We ran HSE06 (relaxed in HSE06) on the N<sub>2</sub> interstitial in amorphous In-Ga oxide with a cation ratio of In:Ga = 3:1 (at a site beside a void where it rests at charge 0 as an N2 molecule, with N bonded to no metal, and N bonded to no metal, Fermi level at the conduction band minimum, against N2 gas) (remark: a learned potential made the glass; not checked against measurements; without dispersion; one site in one model) and found that its formation energy at charge 0 is 1.90 eV.
We ran optB88-vdW//rev-vdW-DF2 on Ru(10-11) with adsorbed cyclo-CH<sub>2</sub>CH<sub>2</sub>CH<sub>2</sub>CH<sub>2</sub>CH<sub>2</sub>CH (remark: the same calculation in rev-vdW-DF2 missed its lab check) and found that its formation energy ΔE<sub>f</sub> with respect to gaseous CH<sub>4</sub> and H<sub>2</sub> is 3.47 eV.
When adsorbed CH<sub>2</sub>NC on Si-terminated NiSi<sub>2</sub>(111) is calculated with r2SCAN+rVV10//rev-vdW-DF2 (remark: the same calculation in rev-vdW-DF2 missed its lab check), the ΔE<sub>form</sub> with CH<sub>4</sub>, NH<sub>3</sub> and H<sub>2</sub> gases as the energy reference is 3.99 eV.
When Al(CH3CH(CH2)CH3)Cp adsorbed on Al/Rh-terminated RhAl(110) is calculated with RPBE//rev-vdW-DF2 (remark: the same calculation in rev-vdW-DF2 missed its lab check), the formation energy (reference species: Al(s), CH<sub>4</sub>(g), H<sub>2</sub>(g)) is 8.72 eV.
When atomic O adsorbed on Si-terminated tetragonal MoSi2(112) precovered with 14.5 O per nm² (1.24 nm² cell) is calculated with rev-vdW-DF2 (remark: this method missed its lab check on clean surfaces; the surface itself rearranges; the layer has a lower arrangement that the search missed; may include a further rebuilding of the surface), the formation energy ΔE<sub>f</sub> with respect to gaseous H<sub>2</sub>O and H<sub>2</sub> is -0.82 eV and the adsorption energy difference from the bare surface (positive if weaker) is 0.07 eV.
We ran rev-vdW-DF2 on adsorbed BC on Si-terminated CoSi<sub>2</sub>(111) (remark: this method missed its lab check) and found that its ΔE<sub>form</sub> with BH<sub>3</sub>, CH<sub>4</sub> and H<sub>2</sub> gases as the energy reference is 1.48 eV.
When F on O's site in amorphous InGaZnO4 of low density (5.24 g/cm³) (at an O site originally bonded to Ga at 1.81 Å, Ga at 1.85 Å, Zn at 2.01 Å, Fermi level at the conduction band minimum, against ½F2 and ½O2) is calculated with DD-PBE0 (remark: a learned potential made the glass; not checked against measurements; one site in one model; may include the glass's own relaxation), the formation energy at charge +1 is 0.25 eV.
When CHNH on (010)-oriented NiSi with a mixed Ni/Si terminating layer (crystal axes chosen so that b < a < c) is calculated with rev-vdW-DF2 (remark: this method missed its lab check), the ΔE<sub>form</sub> with CH<sub>4</sub>, NH<sub>3</sub> and H<sub>2</sub> gases as the energy reference is 0.70 eV.
We ran RPBE//rev-vdW-DF2 on NH<sub>2</sub> adsorbed on Mo(110) with a precoverage of 7.1 NH nm⁻² (1.12 nm² cell) (remark: the same calculation in rev-vdW-DF2 missed its lab check on clean surfaces; the layer has a lower arrangement that the search missed; the search may have missed a lower arrangement of the layer) and found that its formation energy ΔE<sub>f</sub> with respect to gaseous NH<sub>3</sub> and H<sub>2</sub> is -0.44 eV and its adsorption energy difference from the bare surface (positive if weaker) is 0.29 eV.
We ran RPBE on r2SCAN geometries on a vacancy of Ti in amorphous Ti47N33O20 (mean over sites) (remark: not checked against measurements; a learned potential made the glass; sites were chosen for an easy hop of the host's atom) and found that its formation energy under Ti-rich conditions (μ_Ti set to bulk Ti) is 1.75 eV.
When interstitial H near the interface of Si4O5N2 on Si(001) (2.5 Å into the Si from interface 2, bonded to 2 Si at charge +1, bonded to 1 Si at charge -1, Fermi level at the VBM of Si, against H2 molecules) is calculated with HSE (remark: one site in one model; its depth differs with its charge; not checked against measurements), the formation energy of the defect with charge q = +1 is 0.53 eV and the formation energy of the defect with charge q = -1 is 1.97 eV.
We ran RPBE//rev-vdW-DF2 on Ti(cyclo[CCHCHCHCH])Cp adsorbed on Si-terminated TiSi(210) (axes b < c < a) (remark: the same calculation in rev-vdW-DF2 missed its lab check) and found that its formation energy (reference species: Ti(s), CH<sub>4</sub>(g), H<sub>2</sub>(g)) is 12.02 eV.
When a Se vacancy near the interface of amorphous HfO2 on monolayer WSe2 (1.6 Å into the monolayer WSe2 from interface 2, at a site bonded to 3 W, Fermi level at the VBM of monolayer WSe2, against trigonal Se) is calculated with HSE06+D3(BJ) (remark: one site in one model; not checked against measurements), the formation energy of the defect with charge q = 0 is 3.58 eV, the formation energy of the defect with charge q = -1 is 4.79 eV and the formation energy of the defect with charge q = -2 is 6.52 eV.
We ran r²SCAN on interstitial O near the a-Al<sub>2</sub>O<sub>3</sub>/a-InGaZn<sub>4</sub>O<sub>7</sub> interface (2.3 Å into the amorphous Al2O3 from interface 2, bonded to 3 Al at charge 0, bonded to 3 Al at charge -2, Fermi level at the VBM of amorphous InGaZn4O7, against O2 molecules) (remark: one site in one model; the defect moves or rebonds away from this site; not checked against measurements) and found that its formation energy of the defect with charge q = 0 is 0.52 eV.
When TiF/C54-TiSi<sub>2</sub>(111) (Si-terminated) is calculated with optB88-vdW//rev-vdW-DF2 (remark: the same calculation in rev-vdW-DF2 missed its lab check), the formation energy (reference species: Ti(s), HF(g), H<sub>2</sub>(g)) is -2.45 eV.
We ran HISS on H interstitial near the nitrided SiO<sub>2</sub>/4H-SiC interface on the polar faces (1.1 Å into the amorphous SiO2 from interface 1, the Si face, (0001), of 4H-SiC against nitrided SiO2, bonded to 1 C at charge +2, bonded to 1 Si at charge -1, Fermi level at the VBM of 4H-SiC, against H2 molecules) (remark: one site in one model; not checked against measurements) and found that its formation energy of the defect with charge q = +1 is -2.72 eV, its formation energy of the defect with charge q = 0 is -0.62 eV and its formation energy of the defect with charge q = -1 is 2.03 eV.
When (CH<sub>3</sub>)<sub>3</sub>CN adsorbed on the Mo/N-terminated (001) surface of β-Mo<sub>2</sub>N is calculated with rev-vdW-DF2 (remark: this method missed its lab check), the ΔE<sub>form</sub> with CH<sub>4</sub>, NH<sub>3</sub> and H<sub>2</sub> gases as the energy reference is 1.37 eV.
We ran DD-PBE0 on Cl_O in amorphous In-Ga-Zn-O (In:Ga:Zn = 1:2:1) (at an O site originally bonded to Zn at 1.93 Å, Zn at 1.94 Å, Zn at 2.01 Å, Ga at 2.02 Å, Fermi level at the conduction band minimum, against ½Cl2 and ½O2) (remark: a learned potential made the glass; not checked against measurements; one site in one model) and found that its formation energy at charge +1 is 1.26 eV and its formation energy at charge -1 is 2.77 eV.
We ran rev-vdW-DF2 on Rh(111) with adsorbed BCl<sub>2</sub> (remark: this method missed its lab check) and found that its ΔE<sub>form</sub> with HCl, BH<sub>3</sub> and H<sub>2</sub> gases as the energy reference is -3.27 eV.
When atomic N adsorbed on Al/Ni-terminated NiAl(110) precovered with 10.7 O per nm² (0.94 nm² cell) is calculated with RPBE//rev-vdW-DF2 (remark: the same calculation in rev-vdW-DF2 missed its lab check on clean surfaces; the surface itself rearranges), the formation energy ΔE<sub>f</sub> with respect to gaseous NH<sub>3</sub> and H<sub>2</sub> is 0.87 eV and the adsorption energy difference from the bare surface (positive if weaker) is -0.06 eV.
When Ti(CH3)Cp adsorbed on N/Ti-terminated TiN(100) is calculated with rev-vdW-DF2 (remark: this method missed its lab check), the formation energy (reference species: Ti(s), CH<sub>4</sub>(g), H<sub>2</sub>(g)) is 4.66 eV.
When interstitial F in amorphous In-Ga-Zn oxide (In:Ga:Zn = 3:2:1) (at a site where it rests at charge -1 as a fluoride ion, with F bonded to Zn at 2.09 Å, In at 2.15 Å, In at 2.34 Å, Fermi level at the conduction band minimum, against ½F2) is calculated with HSE (remark: a learned potential made the glass; not checked against measurements; one site in one model), the formation energy at charge -1 is -3.09 eV.
We ran r2SCAN+rVV10//rev-vdW-DF2 on cyclic surface species [CH(SiCl<sub>2</sub>)CHCHCHCH] on the Si termination of TaSi<sub>2</sub>(10-12) (remark: the same calculation in rev-vdW-DF2 missed its lab check) and found that its ΔE<sub>form</sub> (ref. HCl(g), SiH<sub>4</sub>(g), CH<sub>4</sub>(g), H<sub>2</sub>(g)) is 3.10 eV.
We ran RPBE//rev-vdW-DF2 on H/RuAl(100) (adatom, Al-terminated surface, preadsorbed CH<sub>3</sub> at 7.4 nm⁻²) (1.07 nm² cell) (remark: the same calculation in rev-vdW-DF2 missed its lab check on clean surfaces) and found that its formation energy with H<sub>2</sub>(g) as the reference state is -0.21 eV and its adsorption energy difference from the bare surface (positive if weaker) is -0.04 eV.
We ran HISS on oxygen vacancy near the HfO<sub>2</sub>/Si(001) interface (1.1 Å into the amorphous HfO2 from interface 1, the upper (001) face of Si against HfO2, at a site bonded to 2 Hf + 1 Si, Fermi level at the VBM of Si, against O2 molecules) (remark: one site in one model; not checked against measurements) and found that its formation energy of the defect with charge q = 0 is 5.69 eV.
We ran optB88-vdW//rev-vdW-DF2 on SiI adsorbed on Si-terminated NbSi2(10-12) (remark: the same calculation in rev-vdW-DF2 missed its lab check; a pose with a barely broken bond is lower; some starts fell apart, so it may be short-lived) and found that its ΔE<sub>form</sub> with SiH<sub>4</sub>, HI and H<sub>2</sub> gases as the energy reference is -1.65 eV.
We ran r²SCAN on N on O's site in amorphous In-Ga-Zn oxide (In:Ga:Zn = 10:1:1) (at an O site originally bonded to Ga at 1.84 Å, In at 2.04 Å, In at 2.14 Å, Fermi level at the conduction band minimum, against ½N2 and ½O2) (remark: a learned potential made the glass; not checked against measurements, and a related check on crystals missed; one site in one model) and found that its formation energy at charge +1 is 5.19 eV and its formation energy at charge -1 is 4.27 eV.
When N_O in amorphous In-Ga-Zn-O (In:Ga:Zn = 1:4:1) (at an O site originally bonded to Zn at 1.96 Å, Zn at 1.98 Å, Ga at 2.02 Å, In at 2.17 Å, Fermi level at the conduction band minimum, against ½N2 and ½O2) is calculated with r²SCAN (remark: a learned potential made the glass; not checked against measurements, and a related check on crystals missed; a single hole may be bound too weakly; one site in one model), the formation energy at charge 0 is 4.74 eV.
When Ru(tmm)(CO) adsorbed on Ru/Si-terminated CsCl-type RuSi(110) (tmm: trimethylenemethane) is calculated with optB88-vdW//rev-vdW-DF2 (remark: the same calculation in rev-vdW-DF2 missed its lab check), the E<sub>form</sub> using solid Ru and CH<sub>4</sub>, H<sub>2</sub>O and H<sub>2</sub> gases as references is 5.05 eV.
When the AlH(Me-amd) fragment at the Al/Ir-terminated IrAl (110) surface (Me-amd: N,N'-dimethylacetamidinate) is calculated with RPBE//rev-vdW-DF2 (remark: the same calculation in rev-vdW-DF2 missed its lab check; a bond is so stretched that an adsorbate may be little more than its pieces), the E<sub>form</sub> using solid Al and CH<sub>4</sub>, NH<sub>3</sub> and H<sub>2</sub> gases as references is 2.27 eV.
When interstitial O in amorphous Ga-Zn oxide (Ga:Zn = 1:5) (at a site where it rests at charge 0 as a peroxide ion, with O bonded to Zn at 1.94 Å, Zn at 2.00 Å, and O bonded to Zn at 1.96 Å, Zn at 1.97 Å, Fermi level at the conduction band minimum, against ½O2) is calculated with r²SCAN (remark: a learned potential made the glass; not checked against measurements, and a related check on crystals missed; a single hole may be bound too weakly; one site in one model), the formation energy at charge -1 is -0.27 eV.
We ran HSE on an O vacancy near the interface of amorphous ZrO2 on amorphous Al2O3 (5.4 Å into the amorphous ZrO2 from interface 1, at a site bonded to 3 Zr, Fermi level at the VBM of amorphous ZrO2, against O2 molecules) (remark: one site in one model; a lower structure may be missing; not checked against measurements) and found that its formation energy of the defect with charge q = +2 is -2.45 eV.